| Crystal | Symmetry | Case | Method | Isotropic part of the nitrogen-14 hyperfine tensor [MHz] | ¹⁴N anisotropic hyperfine constant b (A∥ = a + 2b) [MHz] | ¹⁴N quadrupole coupling constant e²qQ/h [MHz] | Asymmetry parameter η | N↑ − N↓ in the atom's Voronoi cell [electrons] | l = 0 projected spin population in the atom's PAW sphere [electrons] |
|---|---|---|---|---|---|---|---|---|---|
| wurtzite aluminum nitride | P6$_3$mc, no. 186 | Ir atom occupying an Al lattice site, charge -1, spin 3/2, about C3v symmetry, nucleus: N with 3 Al at 1.84 to 1.85 Å and 1 Ir at 2.14 Å, 2.14 Å from the atom with the most spin, mean of 3 alike | HSE06 | 5.77 | 1.27 | 1.56 | 0.16 | 0.169 | 0.007 |